Rh5Ta4P5 (space group I-4), at 4 GPa
functional: TASK
calculated smallest direct gap: 1.492 eV

MoZrS4 (space group C2/m)
functional: r2SCAN+D3(BJ)
energy of formation: -1.2 eV per atom

GaCsCl3 (space group Fm-3m)
functional: r²SCAN
longitudinal speed of sound in a polycrystal: 3.291 km/s
transverse speed of sound in a polycrystal: 1.801 km/s
elastic Debye temperature: 194.7 K

Mn16SnGe (space group C2/m), +3.6% uniaxial strain along [010], other dimensions held
functional: PET-OMat-S (machine-learned potential)
energy relative to the unstrained cell: 9.046 meV/atom
uniaxial stress, positive in tension: 5.676 GPa

MgCu2-type Ni2Pu
functional: optB86b-vdW
net moment: 1.7 μB per atom

MoZr5Si4 (space group P4/m)
functional: LDA+SOC
density of states within about 0.2 eV of the Fermi level: 0.493 states/eV per atom

GaRu8 (space group I4/mmm)
functional: HSE
volume: 13 Å³ per atom

Al3GaPd4La2 (space group P-4m2), uniaxial [001] strain of -3.6%, laterally clamped
functional: LDA+SOC
remark: doubtful
energy relative to the unstrained cell: 11.48 meV/atom

NiRuPt2Si4 (space group Pm)
functional: GGA-PBEsol
volume: 14 Å³ per atom

Nb4CN3 (space group Cmmm)
functional: GGA-PBEsol
energy of formation: -1.1 eV per atom

SnCoCa (space group P4/nmm)
functional: PET-OMat-S (machine-learned potential)
energy of formation: -0.3 eV per atom

manganese sulfide (MnS) (space group P42/mnm)
functional: GGA-PBEsol
remark: doubtful
mean electron mass: 1.75 electron masses